In the lab, bulk Li (phase not stated) shows a band gap of 0 eV (a metal, no gap).
Task: estimate the DFT-LDA result for the (110) surface plane of fcc Li (6.1 Å film).
Answer: theoretical band gap 0.00 eV

Task: estimate the PW91 result for PtS4Sn (space group P2/m).
Answer: mean electron effective mass 0.48 m_e

Task: estimate the PBE+D3(BJ) result for a sheet of Ga3Te2Se (space group C2/m) (1 layer).
Answer: cleavage energy 0.32 J/m2

Q: What does DFT (PBEsol) give for AuTl2 (space group I4/mcm)?
A: The density of states within about 0.4 eV of the Fermi level is 0.441 states/eV per atom.

Q: What does r2SCAN meta-GGA give for the (110) surface of SrCaOsH6 (space group F-43m) (7.8 Å film)?
A: The ionization energy is 4.09 eV.

Q: What does DFT (PBE) give for Ge substituting for As in Ga4AsBi3 (space group Amm2) (1 in 4)?
A: The density of states within about 0.4 eV of the Fermi level is 0.178 states/eV per atom.

Q: What does PBE+D3 give for the point defect Ge_As in black As (1 in 24)?
A: The density of states within about 0.4 eV of the Fermi level is 0.175 states/eV per atom.

Task: estimate the DFT (PBE) result for ordered Sc0.75Ga0.25N (space group I4/mmm).
Answer: volume 11.1 Å³/atom

Q: What does PET-MAD-S 1.6+D3(BJ) (machine-learned potential) give for ordered In0.5Al0.25Ga0.25P0.5As0.5 (space group Fmm2)?
A: The shear modulus (Hill average) is 35.23 GPa, the Young's modulus (Hill average) is 90.17 GPa, the energy of mixing from InGaPAs and InAlPAs in the Pmm2 structure is 0.525 meV/atom, the Poisson's ratio (Hill average) is 0.280, the Vickers hardness (empirical estimate) is 5.319 GPa and the longitudinal speed of sound in a polycrystal is 4.960 km/s.

Task: estimate the DFT (PBE) result for the (10-10) surface plane of SSe2Zn3 (space group P63mc) (10.3 Å film).
Answer: mean distance to the nearest neighbour 2.376 Å, distance between the film's outermost nuclei 8.594 Å and shortest distance between two atoms 2.225 Å

Task: estimate the DFT (PBEsol) result for ordered Si0.25Ge0.75 (space group P-4m2).
Answer: volume 22.0 Å³/atom

Q: What does PW91 give for the (110) surface plane of ordered SnS1.5Se0.5 (space group Imm2) (10.5 Å film)?
A: The electron affinity is 5.08 eV.

Task: estimate the DFT (PBEsol) result for the neutral point defect V_Ge in ordered PtGe0.25Si0.75 (space group Pmn21) (32-atom cell, from the pure elements).
Answer: formation energy 0.68 eV

Task: estimate the DFT (PBE) result for AlInO3 (space group R32).
Answer: mean electronic relative permittivity 4.165, long-wavelength refractive index (mean over directions) 2.041 and birefringence (extraordinary less ordinary index) -0.076

Q: What does DFT (PBE) give for the (11-20) surface plane of IrRu (space group P-6m2) (6.8 Å film)?
A: The work function is 4.69 eV.

Q: What does r2SCAN meta-GGA give for Al6MoTi (space group C2/m)?
A: The lattice constant a is 9.236 Å, the lattice constant b is 3.777 Å and the lattice constant c is 7.626 Å.